Computed values

formula	symmetry	system	theory	remark	γ_eng at τ_peak [%]
cobalt metal	No. 194	pure shear stress on the (112̄2) plane in the [112̄3̄] direction	DFT (PBEsol)	not checked against measurements; the functionals may not fail in the same way	11.2
titanium monoaluminide	No. 123	L10 phase, relaxed shear along [100] on the (001) plane	DFT (PBEsol)	not checked against measurements; in r2SCAN an instability sets in before the peak	21
nickel	No. 225	pure shear stress on the (111) plane in the [1̄1̄2] direction	RPBE	not checked against measurements; in PBEsol an instability sets in before the peak	26.2
boron monoarsenide	No. 216	pure shear stress on the (110) plane in the [001] direction	r2SCAN meta-GGA	not checked against measurements	24.5
gallium mononitride	No. 216	pure shear stress on the (111) plane in the [112̄] direction	RPBE	not checked against measurements; another distortion may set in much earlier	49
lithium fluoride	No. 225	pure shear stress on the (001) plane in the [110] direction	r2SCAN meta-GGA	not checked against measurements	23.3
hafnium metal	No. 194	pure shear stress on the (0001) plane in the [21̄1̄0] direction	DFT (PBEsol)	not checked against measurements	17.5
cobalt monoaluminide	No. 221	pure shear stress on the (112) plane in the [1̄1̄1] direction	DFT (PBEsol)	not checked against measurements	38.5
beryllium selenide	No. 216	pure shear stress on the (111) plane in the [112̄] direction	RPBE	not checked against measurements; another distortion may set in much earlier	43.8
indium metal	No. 139	bct structure, shear on the (011) plane in the [100] direction, remaining stresses relaxed to zero	r2SCAN meta-GGA	not checked against measurements; in r2SCAN the structure is unstable, or nearly so, even before it's strained; so low a stress is rough, and there may be a later peak; the functionals may not fail in the same way; earlier instabilities weren't tested; the crystal gives way abruptly	7.4
titanium(IV) oxide	No. 141	anatase, (001)[010] shear, remaining stresses relaxed to zero	RPBE	not checked against measurements; in r2SCAN an instability sets in before the peak	19.2
zirconium disilicide	No. 63	C49 phase (c < a < b setting), (010)[001] shear, remaining stress components relaxed to zero	RPBE	not checked against measurements	17.5
NaCl	Fm-3m	in shear on (001) along [110], other stresses relaxed	r2SCAN meta-GGA	not checked against measurements	31.5
cadmium(II) telluride	No. 216	pure shear stress on the (110) plane in the [001] direction	RPBE	not checked against measurements	28
NiGe	Pnma	MnP-type structure, axes b < a < c, in shear on (010) along [100], other stresses relaxed	r2SCAN meta-GGA	not checked against measurements	18.6
CoFe	Pm-3m	in shear on (110) along [001], other stresses relaxed	RPBE	not checked against measurements; in PBEsol an instability sets in before the peak	24.5